First-principles data

Q: What does transition-state theory on optB88-vdW//r²SCAN+rVV10 give for the reaction HfCp(OMe)3 → C8H13HfO3* + H* (by C-H scission; HfCp(OMe)3 = (cyclopentadienyl)trimethoxohafnium) at a full inhibitor layer of acetylacetone (enol) (bound by Hacac → C5H7O2* + ½ H2; 2.7 per nm²) on bare tungsten(110) (1.48 nm² surface unit cell, gas-phase pressure of 10 Pa) (remark: not checked against measurements; assumes that the H is carried off; with estimated vibrations)?
A: The log10 of the net rate per site in s⁻¹, ignoring competing reactions (150 °C) is -14.9, the log10 of the net rate per site in s⁻¹, ignoring competing reactions (250 °C) is -13.5 and the log10 of the net rate per site in s⁻¹, ignoring competing reactions (350 °C) is -12.5.

Q: What does transition-state theory on rev-vdW-DF2//r²SCAN+rVV10 give for the reaction O-[C3H9Si]* + SiH2(NEt2)2 → O-SiH2(NEt2)* + [C3H9Si]NEt2 (SiH2(NEt2)2 = bis(diethylamino)silane) at a full inhibitor layer of (dimethylamino)trimethylsilane (bound by SiMe3(NMe2) + H* → SiC3H9* + C2H7N; 2.8 per nm²), less one molecule per cell, on amorphous SiO2 with 4.1 OH per nm² (1.45 nm² cell, gas at 10 Pa) (remark: not checked against measurements; from a constrained structure, not a true saddle; one patch of a glass that a learned potential made; the slab has a lower form; with estimated vibrations)?
A: The log10 of the net rate per site in s⁻¹, ignoring competing reactions (150 °C) is -22.8, the log10 of the net rate per site in s⁻¹, ignoring competing reactions (250 °C) is -19.2 and the log10 of the net rate per site in s⁻¹, ignoring competing reactions (350 °C) is -16.7.

Q: What does transition-state theory on rev-vdW-DF2//r²SCAN+rVV10 give for the reaction Ru(tmm)(CO)3 → Ru(tmm)(CO)2* + CO* (Ru(tmm)(CO)3 = tricarbonyl(trimethylenemethane)ruthenium) at a full inhibitor layer of aniline (bound by aniline → C6H6N* + ½ H2; 1.9 per nm²) on bare ruthenium(0001) (1.57 nm² surface unit cell, gas-phase pressure of 10 Pa) (remark: not checked against measurements; the product can fall back, so it assumes a further step that takes 1 s; with estimated vibrations)?
A: The log10 of the net rate per site in s⁻¹, ignoring competing reactions (150 °C) is 2.8, the log10 of the net rate per site in s⁻¹, ignoring competing reactions (250 °C) is 2.2 and the log10 of the net rate per site in s⁻¹, ignoring competing reactions (350 °C) is 1.9.

Task: estimate the transition-state theory on rev-vdW-DF2//r²SCAN+rVV10 result for the reaction [C5H5N]* + MoO2Cl2 → [C5H5N]·MoO2Cl2 at a full inhibitor layer of pyridine (bound by pyridine → pyridine*; 0.9 per nm²) on amorphous Al2O3 surface bearing 7.2 OH groups per nm² (1.11 nm² surface unit cell, gas-phase pressure of 10 Pa) (remark: not checked against measurements; one patch of a glass that a learned potential made; the slab has a lower form; with estimated vibrations).
Answer: log10 of the net rate per site in s⁻¹, ignoring competing reactions (250 °C) -2.8, log10 of the net rate per site in s⁻¹, ignoring competing reactions (400 °C) -2.1 and log10 of the net rate per site in s⁻¹, ignoring competing reactions (550 °C) -1.7

Q: What does transition-state theory on optB88-vdW//r²SCAN+rVV10 give for the reaction Hf(NEtMe)4 → HfC12H32N4(H)* (in which the surface's O-H bond parts, with what it took from the surface in brackets; Hf(NEtMe)4 = tetrakis(ethylmethylamido)hafnium) at a full inhibitor layer of trimethoxy(propyl)silane (bound by Si(nPr)(OMe)3 + H* → SiC5H13O2* + CH4O; 2.5 per nm²), less one molecule per cell, on amorphous HfO2 surface bearing 6.7 OH groups per nm² (1.19 nm² surface unit cell, gas-phase pressure of 10 Pa) (remark: not checked against measurements; crowded by its periodic images; one patch of a glass that a learned potential made; the product can fall back, so it assumes a further step that takes 1 s; with estimated vibrations)?
A: The log10 of the net rate per site in s⁻¹, ignoring competing reactions (150 °C) is -7.3, the log10 of the net rate per site in s⁻¹, ignoring competing reactions (250 °C) is -9.8 and the log10 of the net rate per site in s⁻¹, ignoring competing reactions (350 °C) is -11.5.

Task: estimate the transition-state theory on optB88-vdW//r²SCAN+rVV10 result for the reaction HfCp(NMe2)3 → Hf(C5H5)(NMe2)2* + NMe2* (HfCp(NMe2)3 = (cyclopentadienyl)tris(dimethylamido)hafnium) at a full inhibitor layer of butyl(dimethylamino)dimethylsilane (bound by SiMe2(nBu)(NMe2) → SiC8H20N* + ½ H2; 1.3 per nm²), less one molecule per cell, on bare copper(111) (1.48 nm² surface unit cell, gas-phase pressure of 10 Pa) (remark: not checked against measurements; the inhibitors move aside, over an unknown barrier; the product can fall back, so it assumes a further step that takes 1 s; with estimated vibrations).
Answer: log10 of the net rate per site in s⁻¹, ignoring competing reactions (150 °C) -5.3, log10 of the net rate per site in s⁻¹, ignoring competing reactions (250 °C) -7.1 and log10 of the net rate per site in s⁻¹, ignoring competing reactions (350 °C) -8.7

Task: estimate the transition-state theory on r²SCAN+rVV10 result for the reaction Mo(CO)6 → Mo(CO)5* + CO at a full inhibitor layer of methanesulfonic acid (bound by MeSO3H + NH2* → CH3SO3* + NH3; 3.4 per nm²), less one molecule per cell, on amorphous Si3N4 with 4.3 NH2 and 4.3 NH per nm² (1.16 nm² cell, gas at 10 Pa) (remark: not checked against measurements; its edge-sharing tetrahedra may be unusually reactive; one patch of a glass that a learned potential made; the slab has a lower form; with estimated vibrations).
Answer: log10 of the net rate per site in s⁻¹, ignoring competing reactions (150 °C) -11.1, log10 of the net rate per site in s⁻¹, ignoring competing reactions (250 °C) -9.0 and log10 of the net rate per site in s⁻¹, ignoring competing reactions (350 °C) -7.6

Task: estimate the transition-state theory on rev-vdW-DF2//r²SCAN+rVV10 result for the reaction benzotriazole → C6H5N3* (with its ring open) on clean TiN(100) (1.16 nm² surface unit cell, gas-phase pressure of 10 Pa) (remark: this method missed its lab check on sticking probabilities; the product can fall back, so it assumes a further step that takes 1 s).
Answer: log10 of the net rate per site in s⁻¹, ignoring competing reactions (150 °C) 4.3, log10 of the net rate per site in s⁻¹, ignoring competing reactions (250 °C) 2.1, log10 of the net rate per site in s⁻¹, ignoring competing reactions (350 °C) -0.4 and log10 of the net rate per site in s⁻¹, ignoring competing reactions (450 °C) -2.3

Task: estimate the transition-state theory on optB88-vdW//r²SCAN+rVV10 result for the reaction MoO2Cl2 → MoO2Cl* + Cl* at a full inhibitor layer of 1,3-dimethylimidazol-2-ylidene (bound by IMe → C5H7N2* + ½ H2; 2.6 per nm²) on bare molybdenum(110) (1.54 nm² surface unit cell, gas-phase pressure of 10 Pa) (remark: not checked against measurements; an unconfirmed saddle; the inhibitors move aside, over an unknown barrier; with estimated vibrations).
Answer: log10 of the net rate per site in s⁻¹, ignoring competing reactions (250 °C) 4.2, log10 of the net rate per site in s⁻¹, ignoring competing reactions (400 °C) 4.2 and log10 of the net rate per site in s⁻¹, ignoring competing reactions (550 °C) 4.1